First-principles data

FrIF6 [R-3]
functional: r2SCAN+SOC
spin-splitting energy ΔE (VB): 0.00 meV
linear-in-k valence-band spin-splitting parameter: 0.00 eV Å
conduction-band spin splitting: 0.00 meV
spin-splitting coefficient α_CB: 0.00 eV Å